Simulation summary

a-InGaZnO (In:Ga:Zn = 10:1:1) with one O atom replaced by Cl (O site originally coordinated by two Ga (1.86, 1.87 Å) and one Zn (1.97 Å), Fermi level at the CBM, referenced to ½Cl2 and ½O2) was studied in HSE06 (relaxed in HSE06) (remark: a learned potential made the glass; not checked against measurements; one site in one model), where its formation energy at charge +1 equals 0.66 eV.